Crystal	Symmetry	Case	Functional	Surface energy [J/m2]
As4 Ga5 Sb1	Cm, #8	(010) surface plane, 4.1 Å film	DFT-PBEsol	0.52